crystal & system & functional & remark & result \\
\hline
Ti(OiPr)4 adsorbed on hydroxylated monoclinic HfO2(-111), with 2.3 terminal OH and 2.3 bridging OH per nm² & coverage 0.57 per nm², intact & r2SCAN+rVV10 & - & d_min(Ti_ads-O_surf) 2.13 Å; d_min(O_ads-Hf_surf) 2.14 Å; maximum change in Ti–O bond length upon adsorption 0.217 Å; maximum change in C–O bond length upon adsorption 0.040 Å \\
amorphous SiN:H containing 20 at.% hydrogen (modeled as Si44N62H26) & reaction Si-N + H2S → Si-SH + H-N of one molecule with one Si-N bond, at one 1.79 Å bond picked for a low transition state, with the attacked Si bonded to 1 H and 3 N, and the leaving N to 1 H and 2 Si at angles of 119° and 126° to the bond & r2SCAN+rVV10 & this method missed its lab check on reaction energies; the glass is a bond-switching model; includes a lasting rearrangement of the glass & energy of reaction from the separated gas molecule and glass, negative when energetically favored -0.45 eV \\